At the LDA level, SnSiGe3 (C2/m) (remark: doubtful: it includes the strain energy of another functional's geometry) shows an energy of mixing from SnSi4 and SnGe4 in the C2/m structure of 1.013 meV/atom.